Within rev-vdW-DF2, CH3O adlayer on the Hf/N-terminated HfN(100) surface (1.03 nm² cell) (remark: the surface itself rearranges; the program warned about an electronic state) is found to have a work function at a coverage of 11.7 per nm² of 3.01 eV and a mean atoms-in-molecules (Bader) net charge per adsorbate at 11.7 per square nanometre of -0.62 e.
Within transition-state theory on optB88-vdW//r2SCAN+rVV10, the reaction Et2S2 → C2H5S* + C2H5S* (Et2S2 = diethyl disulfide) on bare Cu(111) slab (0.88 nm² cell, gas at 10 Pa) (remark: r2SCAN+rVV10 missed its lab check on sticking probabilities; crowded by its periodic images) is found to have an activation energy for reaction out of the adsorbed state from the Arrhenius equation at 250 °C of 0.17 eV, a log k (base 10, k in s⁻¹) for the surface reaction from the adsorbed state at 250 °C of 11.4, a log kb (base 10, backward reaction, s⁻¹) at 250 °C of -0.1 and a lg of the reactive collision probability at the surface at 250 °C of 0.0.
Within ωB97M-V//ωB97X-D3(BJ), the gas-phase dissociation MgCl(OSiMe3) → MgCl + OSiMe3 (remark: not checked against measurements) is found to have a bond dissociation energy at 0 K of 4.96 eV.
Within optB88-vdW//r2SCAN+rVV10, tetrakis(tert-butoxo)hafnium adsorbed on a full inhibitor layer of trimethoxy(propyl)silane (bound by Si(nPr)(OMe)3 + H* → SiC5H13O2* + CH4O; 2.8 per nm²), less one molecule per cell, on amorphous SiO2 with 4.1 OH/nm² (1.45 nm² cell) (remark: not checked against measurements; crowded by its periodic images; one patch of a glass that a learned potential made; the slab has a lower form) is found to have an E_ads of the molecule (negative = bound) of -1.41 eV.
An In atom (bonded to 6 O at 2.11 to 2.40 Å) in amorphous In-Zn oxide (In:Zn = 2:1) (defect-free, quenched sample 2) was studied in r2SCAN (remark: such values missed their lab check, which had only other elements; a learned potential made the glass), where its nuclear quadrupole interaction constant C_Q(¹¹⁵In) equals -184 MHz and its EFG tensor asymmetry equals 0.43.
SiH4 on the (110) surface of molybdenum precovered with 5.3 chlorine atoms per nm² (1.12 nm² cell) was studied in RPBE//rev-vdW-DF2 (remark: the same calculation in rev-vdW-DF2 missed its lab check on clean surfaces; the layer rearranges into a higher form than its reference, and a lower one may exist; it may split as it lands), where its E_ads (negative if bound) equals -0.83 eV.
m-ZrO2 (space group P21/c) with substitutional La at 12.5% and Si at 6.25% of cation sites plus charge-compensating vacancies at 3.12% of O sites (stress-free, one quasi-random Zr26La4Si2O62 cell) was studied in r2SCAN+rVV10, where its lattice parameter β of the monoclinic cell equals 98.9 degrees and its volume per cation site equals 36.30 Å3.
Within HISS + transition-state theory with a kT/h prefactor, a regular O atom near the interface of HfO2/SiO2 on Si(001) (1.0 Å into the amorphous SiO2 from interface 1, the upper (001) face of Si against SiO2, total charge +1, reaction: H in a bond of the channel → H on the interface's O) (remark: one path at one site in one model; the reactants have a lower arrangement; not checked against measurements) is found to have a log10 of the forward rate constant (s⁻¹) from the ZPE-corrected barrier at 125 °C of -4.7 and a log10 of the forward rate constant (s⁻¹) from the ZPE-corrected barrier at 400 °C of 2.7.